Crystal, Symmetry, Case, Method, Remark, Result
TaTiBa2O6, P4/mmm, "biaxial ε_∥ = -2%, (100) plane", DFT (PBEsol), -, density of states within about 0.2 eV of the Fermi level 0.214 states/eV per atom
Ag3Cu3SnP, Pmm2, -, DFT (PBEsol), -, density of states within about 0.2 eV of the Fermi level 0.244 states/eV per atom
rock-salt scandium antimonide, Fm-3m, -, DFT (PBEsol), -, density of states within about 0.2 eV of the Fermi level 0.186 states/eV per atom; mean Fermi velocity 6.572 10⁵ m/s
WNbS2Te2, P3m1, "ε_[1-100] = -1%, uniaxial", DFT (PBE), -, density of states within about 0.2 eV of the Fermi level 0.644 states/eV per atom
ZrSc2As2Se2, Pmmm, "biaxial ε_∥ = +1.5%, (010) plane", DFT-LDA, -, density of states within about 0.2 eV of the Fermi level 0.426 states/eV per atom
ReSnSe4, P3m1, pressurized to 0.5 GPa, DFT-LDA, -, density of states within about 0.2 eV of the Fermi level 0.554 states/eV per atom; spin polarisation near the Fermi level 42.03 %; largest spin moment on one atom 0.705 μB
Ru2B3, P63/mmc, +2% biaxial strain in the (10-10) plane, r2SCAN meta-GGA, -, "density of states within about 0.2 eV of the Fermi level 0.212 states/eV per atom; energy relative to the unstrained cell 15.35 meV/atom; mean in-plane stress, positive in tension 12.70 GPa"
β-titanium, -, -, DFT (PBEsol), -, density of states within about 0.2 eV of the Fermi level 2.305 states/eV per atom; mean Fermi velocity 2.993 10⁵ m/s
TiZrHfN3, Imm2, "ε_[100] = +0.8%, uniaxial", r2SCAN meta-GGA, -, "density of states within about 0.2 eV of the Fermi level 0.386 states/eV per atom; energy relative to the unstrained cell 0.882 meV/atom; uniaxial stress, positive in tension 3.158 GPa"
Tl2Co3CrSe4, P-4m2, -, rev-vdW-DF2, doubtful, density of states within about 0.2 eV of the Fermi level 0.516 states/eV per atom; spin polarisation near the Fermi level 40.68 %; largest spin moment on one atom 2.593 μB
SnGeTe2, Pmn21, -, DFT-LDA, -, density of states within about 0.2 eV of the Fermi level 0.075 states/eV per atom
CaAu2In, Fm-3m, -, r2SCAN meta-GGA, -, density of states within about 0.2 eV of the Fermi level 0.351 states/eV per atom; mean Fermi velocity 10.31 10⁵ m/s
Ni2Fe, I4/mmm, -, DFT-LDA, -, density of states within about 0.2 eV of the Fermi level 1.002 states/eV per atom; mean Fermi velocity 3.100 10⁵ m/s; spin polarisation near the Fermi level -30.78 %; largest spin moment on one atom 2.286 μB; energy relative to the Cmmm structure 6.58 meV/atom
ordered Ta0.4Nb0.6C, P-6m2, in the Ta2Nb3N5 lattice, DFT (PBEsol), -, density of states within about 0.2 eV of the Fermi level 0.728 states/eV per atom
PtIrO4, P-3m1, "biaxial ε_∥ = +1.6%, (0001) plane", DFT (PBEsol), -, density of states within about 0.2 eV of the Fermi level 0.460 states/eV per atom
Fe2MgB2, I4/mmm, in the LuFe2B2 lattice, LDA (VWN), -, density of states within about 0.2 eV of the Fermi level 0.515 states/eV per atom; spin polarisation near the Fermi level -20.10 %; largest spin moment on one atom 1.384 μB
lanthanum antimonide (LaSb), Fm-3m, in the ErSb lattice, revPBE, -, density of states within about 0.2 eV of the Fermi level 0.168 states/eV per atom; mean Fermi velocity 5.029 10⁵ m/s
WTi2Si2Ge4, C2, "ε_[010] = +0.8%, uniaxial", DFT-LDA, -, density of states within about 0.2 eV of the Fermi level 0.310 states/eV per atom
Ag4BaPSb, R3m, -, r2SCAN meta-GGA, "doubtful: the average over energy may be far from the value at the Fermi level itself, and can even change the other way", density of states within about 0.2 eV of the Fermi level 0.141 states/eV per atom
Sn2PdAu, P-3m1, in the AuInSn2 lattice, DFT (PBEsol), -, density of states within about 0.2 eV of the Fermi level 0.458 states/eV per atom; mean Fermi velocity 8.058 10⁵ m/s
CaC2-type lanthanum dicarbide, -, "ε_[001] = -0.8%, uniaxial", WC, -, "density of states within about 0.2 eV of the Fermi level 0.321 states/eV per atom; mean Fermi velocity 7.657 10⁵ m/s; energy relative to the unstrained cell 1.155 meV/atom; uniaxial stress, positive in tension -3.093 GPa"
rutile ruthenium dioxide, -, -, DFT (PBE), -, density of states within about 0.2 eV of the Fermi level 0.596 states/eV per atom
TaGe2Sb, R3m, -, r2SCAN meta-GGA, -, density of states within about 0.2 eV of the Fermi level 0.535 states/eV per atom; mean Fermi velocity 3.642 10⁵ m/s
In4Au, Ccce, -, SCAN, -, density of states within about 0.2 eV of the Fermi level 0.373 states/eV per atom
LaAu3, P4/mmm, -, PBE+D3(BJ), -, density of states within about 0.2 eV of the Fermi level 0.451 states/eV per atom; mean Fermi velocity 6.444 10⁵ m/s
Zr3TiSi4, Pm, -1% uniaxial strain along [010], DFT-LDA, -, density of states within about 0.2 eV of the Fermi level 0.296 states/eV per atom
HgPbTe2, R-3m, -, WC, -, density of states within about 0.2 eV of the Fermi level 0.361 states/eV per atom; mean Fermi velocity 6.354 10⁵ m/s
ZrSeN2S, I-4m2, -, DFT (PBE), -, density of states within about 0.2 eV of the Fermi level 0.634 states/eV per atom
rutile vanadium dioxide, -, -, DFT (PBE), -, density of states within about 0.2 eV of the Fermi level 0.511 states/eV per atom; spin polarisation near the Fermi level 96.66 %; largest spin moment on one atom 1.051 μB
HfGeN2, P4/mmm, -, rev-vdW-DF2, -, density of states within about 0.2 eV of the Fermi level 0.357 states/eV per atom; mean Fermi velocity 7.193 10⁵ m/s
TaTi4C5, R-3m, -, DFT (PBE), -, density of states within about 0.2 eV of the Fermi level 0.228 states/eV per atom
MoNbS3Se, P3m1, "ε_[1-100] = +1%, uniaxial", PBE+D3(BJ), -, "density of states within about 0.2 eV of the Fermi level 0.456 states/eV per atom; energy relative to the unstrained cell 0.892 meV/atom; uniaxial stress, positive in tension 1.749 GPa"